Computed values

compound, space group, functional, shortest Si nearest-neighbour distance [Å], maximum first-shell bond length around silicon [Å]
Ge4Si3C, No. 6, r²SCAN, 1.986, 2.456